Computed values

L12 FePt₃ (Pm-3m, No. 221)
functional: PBEsol
current-weighted carrier mean free path ℓ (300 K): 5.5 nm
unsigned degree of spin polarization of the electric current: 0.0 %

MgCdZn2Te4 (I-42m)
functional: r2SCAN+rVV10
vibrational Helmholtz energy A_vib at 50 K: 23 meV per atom
vibrational Helmholtz energy A_vib at 100 K: 16 meV per atom
vibrational Helmholtz energy A_vib at 200 K: -11 meV per atom
vibrational Helmholtz energy A_vib at 298 K: -49 meV per atom
vibrational Helmholtz energy A_vib at 600 K: -209 meV per atom
vibrational Helmholtz energy A_vib at 1000 K: -481 meV per atom

W₂CoB₂ (Immm, No. 71), Co 2p core level, reference: CoTe2, in space group 164
functional: r2SCAN
BE relative to E_F: 778.49 eV
XPS chemical shift: 0.43 eV
core-level shift in the initial-state approximation: 0.61 eV
core-hole screening contribution to the binding energy shift: -0.18 eV

Ag2GeS3 (Imm2)
functional: HSE06 with spin–orbit coupling
carrier concentration n = p in the undoped material at 600 K: 1.5e+16 per cm³
carrier concentration n = p in the undoped material at 900 K: 4.2e+17 per cm³

Ca3SeO6 (R-3), electrons
functional: r2SCAN with spin–orbit coupling
thermoelectric power at 600 K and a carrier density of 1e+18 cm⁻³: -558 uV/K
thermoelectric power at 600 K and a carrier density of 1e+19 cm⁻³: -362 uV/K
thermoelectric power at 600 K and a carrier density of 1e+20 cm⁻³: -179 uV/K
thermoelectric power at 600 K and a carrier density of 1e+21 cm⁻³: -55 uV/K

monoclinic AgSbS₂ (C2/c, No. 15)
functional: r2SCAN
maximum phonon frequency: 336 cm⁻¹
zone-center wavenumber ν_LO of the highest longitudinal mode: 336 cm⁻¹
average phonon frequency ⟨ω⟩: 159 cm⁻¹
first-moment Debye temperature: 305 K
largest phonon DOS gap: 42 cm⁻¹
zero-point vibrational energy: 29.5 meV per atom

KNiPS₄ (P4₂/mnm, No. 136)
functional: r2SCAN+rVV10
maximum phonon frequency: 623 cm⁻¹
average phonon frequency ⟨ω⟩: 248 cm⁻¹
first-moment Debye temperature: 476 K
largest phonon DOS gap: 113 cm⁻¹
zero-point vibrational energy: 46.1 meV per atom
specific isochoric heat capacity c_v at T = 298 K: 0.584 J/g·K

SrCrF6 (R-3)
functional: r2SCAN+U
remark: has imaginary modes
lowest phonon frequency ω_min (imaginary shown as negative): -23 cm⁻¹
maximum phonon frequency: 702 cm⁻¹
zone-center wavenumber ν_LO of the highest longitudinal mode: 702 cm⁻¹